Formula & Theory & Remark & ΔH^‡(298 K), single step [kJ/mol] \\
\hline
gas-phase reaction Ge(OEt)2 → GeH(OEt) + MeCHO & PBE0-D3(BJ)//ωB97M-V & not checked against measurements; the saddle lies below the separated products & 136.2 \\